Computed values

ordered Si₀.₅Sn₀.₅ in #51, (001)-plane biaxial strain: -1.6% by GFN1-xTB (tight binding) -> energy relative to the unstrained structure 3.502 meV atom⁻¹, average in-plane stress (tensile positive) -1.151 GPa
Cs2SnICl5 in I4mm, -1.5% biaxial strain in the (100) plane by PET-MAD-S 1.6 (machine-learned potential) -> energy relative to the unstrained structure 1.113 meV atom⁻¹, average in-plane stress (tensile positive) -0.345 GPa
A15 V₃Si, +1.5% (001) biaxial strain, out-of-plane dimension fixed by PBEsol -> energy relative to the unstrained structure 6.800 meV atom⁻¹, average in-plane stress (tensile positive) 6.158 GPa
FeCoPtNi in Pmmm, +2% uniaxial strain along [010] by EAM (force field) -> energy relative to the unstrained structure 1.066 meV atom⁻¹, uniaxial normal stress (compression negative) 1.530 GPa
Sc₂In₂AlN₅ in #107, +2.4% strain applied along the [001] axis by PBE -> energy relative to the unstrained structure 3.542 meV atom⁻¹, uniaxial normal stress (compression negative) 3.939 GPa
La₅YO₉ in #156, (0001)-plane biaxial strain: -2.4% by MACE-MPA-0+D3(BJ) (machine-learned potential) -> energy relative to the unstrained structure 13.12 meV atom⁻¹, average in-plane stress (tensile positive) -5.770 GPa
GeBi₂Te₄, 2D form, isotropic in-plane strain of +3% by r2SCAN -> energy relative to the unstrained structure 13.39 meV atom⁻¹, avg. in-plane σ_2D (tension > 0) 2.876 N/m
MgZnSiO₄ in #74, +1.6% (001) biaxial strain, out-of-plane dimension fixed by PBEsol -> energy relative to the unstrained structure 5.174 meV atom⁻¹, average in-plane stress (tensile positive) 5.517 GPa
Pb₄C₃Ge in #115, (001)-plane biaxial strain: +1% by SevenNet-0 (machine-learned potential) (remark: doubtful: it relaxed to a cell whose proportions differ from the given one's by over 8%) -> energy relative to the unstrained structure 0.765 meV atom⁻¹, average in-plane stress (tensile positive) 0.530 GPa
La₂CrO₆ in #121, (001)-plane biaxial strain: -0.5% by PBE -> energy relative to the unstrained structure 0.390 meV atom⁻¹, average in-plane stress (tensile positive) -0.622 GPa
Cu₆ZnGe in #187, (0001)-plane biaxial strain: +0.8% by PET-OMAD-S (machine-learned potential) -> energy relative to the unstrained structure 1.083 meV atom⁻¹, average in-plane stress (tensile positive) 1.851 GPa
Nb₆InPb in #200, (001)-plane biaxial strain: +3% by PET-OMAD-S (machine-learned potential) -> energy relative to the unstrained structure 21.54 meV atom⁻¹, average in-plane stress (tensile positive) 5.998 GPa
ordered Ge₀.₂₅Si₀.₇₅ in #160, (0001)-plane biaxial strain: +3% by PBE -> energy relative to the unstrained structure 22.04 meV atom⁻¹, average in-plane stress (tensile positive) 5.254 GPa
WMo2 in P-3m1, +1.2% uniaxial strain along [0001] by EAM (force field) -> energy relative to the unstrained structure 2.276 meV atom⁻¹, uniaxial normal stress (compression negative) 3.802 GPa
PbSi₂Ge₃ in #8, (100)-plane biaxial strain: +0.75% by MACE-MPA-0 (machine-learned potential) -> energy relative to the unstrained structure 0.621 meV atom⁻¹, average in-plane stress (tensile positive) 0.527 GPa
Mg₂Cd₂SeTe₃ in #8, +0.8% strain applied along the [001] axis by PET-OMAD-S+D3(BJ) (machine-learned potential) -> energy relative to the unstrained structure 0.198 meV atom⁻¹, uniaxial normal stress (compression negative) 0.256 GPa